First-principles data

rev-vdW-DF2 predicts that the reaction AlH2(acac)* → AlH(acac)* + H* on Al-terminated NiAl(100) (acac: acetylacetonate) has an Al–H distance in the transition state, breaking bond of 3.55 Å, a magnitude of the TS imaginary frequency with the slab atoms held fixed of 338 1/cm, a net Bader charge of the adsorbate at the transition state of -2.42 e and a ZPE difference between transition state and initial state of -0.05 eV.
rev-vdW-DF2 predicts that the reaction AlH3(N(CH3)3)* → AlH2(N(CH3)3)* + H* on Al-terminated θ-CuAl2(001) precovered with 2.2 hfac per nm² (1.83 nm² cell, hfac: hexafluoroacetylacetonate) (remark: the layer has a lower arrangement that the search missed; counts from the reactant's rearranged layer; the top may be too high, as its layer is in a higher form than the reactant's; the search may have missed a lower arrangement of the layer) has an Al–H distance in the transition state, breaking bond of 2.68 Å, a magnitude of the TS imaginary frequency with the slab atoms held fixed of 424 1/cm, a net Bader charge of the adsorbate at the transition state of -1.04 e and a ZPE difference between transition state and initial state of -0.12 eV.